When a polar Pca2_1 Hf<sub>0.5</sub>Zr<sub>0.5</sub>O<sub>2</sub>(001) slab between the Ti faces of two TiN(111) electrodes shorted together (8 cation planes thick, ordered alloy, rock-salt TiN strained to fit the film, abrupt single-domain model, polarization counted from cubic fluorite, with 1 O removed for each outermost cation at its top interface, at the top electrode) is calculated with PBEsol with a finer k-mesh on r2SCAN+rVV10 geometries (remark: the same calculation in r2SCAN+rVV10 missed its lab check; a band edge is near the Fermi level in r2SCAN+rVV10, so carriers may spill into the film; electrons in the film probably pin an interface's barrier; includes any change in the interface's bonding), the change in the electron barrier on polarization switching (pointing away from the electrode minus toward it) is 0.79 eV. When a shorted capacitor of polar (Pca21) HfO2 (001) between V(110) electrodes (8 cation planes thick, bcc V strained to fit the film, abrupt single-domain model, polarization counted from cubic fluorite) is calculated with r2SCAN+rVV10 (remark: this method missed its lab check; includes any change in the interface's bonding), the change in the electron barrier on polarization switching (pointing away from the electrode minus toward it) is 0.31 eV and the effective screening length is 0.027 Å. When a shorted capacitor of polar (Pca21) Hf0.5Zr0.5O2 (001) on Ti-ended TiN(111) and under Au(111) (8 cation planes thick, ordered alloy, rock-salt TiN and fcc Au strained to fit the film, abrupt single-domain model, polarization counted from cubic fluorite, at the top electrode) is calculated with TASK on r2SCAN+rVV10 geometries (remark: the same calculation in r2SCAN+rVV10 missed its lab check; an electrode reconstructed; includes any change in the interface's bonding), the change in the electron barrier on polarization switching (pointing away from the electrode minus toward it) is -1.24 eV. We ran TASK on r2SCAN+rVV10 geometries on a polar Pca2_1 Hf<sub>0.5</sub>Zr<sub>0.5</sub>O<sub>2</sub>(001) slab between the Ta faces of two TaN(111) electrodes shorted together (8 cation planes thick, ordered alloy, rock-salt TaN strained to fit the film, abrupt single-domain model, polarization counted from cubic fluorite, with 1/2 O added for each outermost cation at its top interface, at the bottom electrode) (remark: the same calculation in r2SCAN+rVV10 missed its lab check; an electrode reconstructed; includes any change in the interface's bonding) and found that its change in the electron barrier on polarization switching (pointing away from the electrode minus toward it) is -0.87 eV. We ran TASK on r2SCAN+rVV10 geometries on a shorted capacitor of polar (Pca21) ZrO2 (001) between W(110) electrodes (8 cation planes thick, bcc W strained to fit the film, abrupt single-domain model, polarization counted from cubic fluorite, with 1 O added for each outermost cation at its top interface, at the top electrode) (remark: the same calculation in r2SCAN+rVV10 missed its lab check; includes any change in the interface's bonding) and found that its change in the electron barrier on polarization switching (pointing away from the electrode minus toward it) is 0.73 eV. When a short-circuited Mo(110)/Hf<sub>0.5</sub>Zr<sub>0.5</sub>O<sub>2</sub>(001)/Mo(110) capacitor with a polar Pca2_1 film (8 cation planes thick, ordered alloy, bcc Mo strained to fit the film, abrupt single-domain model, polarization counted from cubic fluorite, with 1/2 O removed and 1/2 N added for each outermost cation at its top interface, at the bottom electrode) is calculated with PBEsol with a finer k-mesh on r2SCAN+rVV10 geometries (remark: the same calculation in r2SCAN+rVV10 missed its lab check; includes any change in the interface's bonding), the change in the electron barrier on polarization switching (pointing away from the electrode minus toward it) is 0.04 eV.